Calculated properties

PBEsol predicts that a silver substitutional on indium (Ag_In) (site 2 of 3) in hexagonal Pt₃In₂ [P6₃/mmc] (sublattice concentration 1/16) has an average DOS within approximately ±0.4 eV of the Fermi level of 0.365 states/eV per atom.

r2SCAN gives a neutral missing oxygen atom (v_O) (2-fold site) in orthorhombic RuAgO₃ [Pmmm] (30-atom simulation cell) an average DOS within approximately ±0.4 eV of the Fermi level of 0.578 states/eV per atom.

LDA gives tetragonal Mn₂Hg₅ [P4/mbm] an average DOS within approximately ±0.4 eV of the Fermi level of 0.723 states/eV per atom, a near-E_F spin polarization of -55.25 % and a highest spin moment of any atom of 3.792 μB. As measured, Mn2Hg5 (P4/mbm) has an ordered moment of 4.5 μB (tetragonal, for Mn, 4.2 K).

optPBE-vdW predicts that Sc substituting for Hf (13-fold site) in Hf5Te4 [I4/m] (1 in 15) has an average DOS within approximately ±0.4 eV of the Fermi level of 0.627 states/eV per atom.

r2SCAN gives tetragonal BaMg₆Ag₂ [P4/mmm] an average DOS within approximately ±0.4 eV of the Fermi level of 0.457 states/eV per atom.

r2SCAN predicts that Mo substituting for Ti in Ti2Pt9In [P4/mmm] (1 in 4) has an average DOS within approximately ±0.4 eV of the Fermi level of 0.481 states/eV per atom, a near-E_F spin polarization of 10.85 %, a net magnetic moment of the simulation cell (spin only) of 0.722 μB and a highest spin moment of any atom of 0.580 μB.

PBEsol gives monoclinic La₄Fe₄Si₅Ge₃ [Cm] an average DOS within approximately ±0.4 eV of the Fermi level of 0.577 states/eV per atom and a ΔE_mix vs. P21/m LaFeSi₂ and P21/m LaFeGe₂ of -13.24 meV atom⁻¹.

r2SCAN predicts that a neutral Y vacancy in Y2MnIr4Si3 [P-4m2] (30-atom cell) (remark: not the ground state) has an average DOS within approximately ±0.4 eV of the Fermi level of 0.438 states/eV per atom, a near-E_F spin polarization of -2.16 %, a net magnetic moment of the simulation cell (spin only) of 11.66 μB and a highest spin moment of any atom of 3.721 μB.